First-principles data

[LAK] substitutional N_O in the TiN(001)-electrode/a-HfO2/TiN(001)-electrode stack, interface 1, a-HfO2 side, 4.5 Å from the electrode's surface plane, site bonded to 3 Hf, 8.6×10¹³ /cm² (remark: one site in one model; the defect moves or rebonds away from this site; includes a wider rearrangement of the stack; not checked against measurements): E_f at the electrode's EF (N2 and O2 molecule references) = 2.96 eV
[DD-PBE0 on HSE06 geometries] corundum (Al2O3), zirconium-zirconium pair (ZrAl–ZrAl), charge +1, spin 1/2, about D3 symmetry, nucleus: O with 2 Al at 1.86 Å and 2 Zr at 2.16 Å, 2.16 Å from the atom with the most spin, mean of 3 alike: ¹⁷O isotropic hyperfine coupling constant = -7.25 MHz, ¹⁷O anisotropic HFCC A_aniso (A∥ = A_iso + 2A_aniso) = -5.22 MHz, CQ(¹⁷O) = -2.99 MHz, local spin population from Voronoi analysis = 0.051 electrons
[ωB97X-D3(BJ)] post-reactive complex for WBr5 + GeH4 → WHBr4 + GeH3Br (ligand exchange, gas phase), S = 1/2: S − S(separated reactants) at 298 K and 1 bar = -141.4 J/(mol K), Hirshfeld partial charge summed over the first reactant's atoms = -0.16 e, α minus β electron population on the first reactant's atoms = 1.01
[HSE06 on r2SCAN geometries] amorphous Ga-Zn oxide (Ga:Zn = 2:1), O atom (bonded to 3 Ga; 2.97 Å from the defect) at an O vacancy holding one H (charge -1; as H on metal; the missing O was bonded to 2 Ga and 1 Zn; nearest metals Ga at 1.8 Å, Ga at 1.9 Å, Ga at 3.1 Å, Ga at 3.1 Å and Zn at 3.3 Å) (remark: such values missed their lab check; a learned potential made the glass; metals trap two of the electrons): ¹⁷O C_Q = -4.42 MHz